Calculated properties

## otherwise Cl-passivated Si(001)-2×1 surface, reaction Si4H10(g) → Si2H5* + Si2H5* (dissociative adsorption) at the two atoms of one dimer (bare Si and bare Si), 2.36 nm² surface cell
transition-state theory on HSE06-D3(BJ)//r2SCAN+rVV10 with a ωB97M-V cluster correction results
remark: r2SCAN+rVV10 missed its lab check on barriers; a lower path may exist
log10 of the rate constant in s⁻¹ from the adsorbed state at 800 °C: 8.5
log10 of the rate constant in s⁻¹ from the adsorbed state at 1000 °C: 9.1